According to r2SCAN, ordered BaAu3Ga0.5Al0.5 (C2/m, monoclinic) has a permittivity at 633 nm (ε1) of -6.5 and a permittivity at 633 nm (ε2) of 14.
At the r2SCAN+rVV10 level, niobium tetratelluride (NbTe4) (P4/mcc, tetragonal) shows a permittivity at 633 nm (ε1) of 11 and a permittivity at 633 nm (ε2) of 16.
At the r2SCAN level, BaSrCa2Pd (P4/mmm) shows a permittivity at 633 nm (ε1) of -4.5 and a permittivity at 633 nm (ε2) of 7.9.
At the r2SCAN level, intermetallic Sc3Ni2RhSn3 (P-62m, hexagonal) shows a permittivity at 633 nm (ε1) of 14 and a permittivity at 633 nm (ε2) of 26.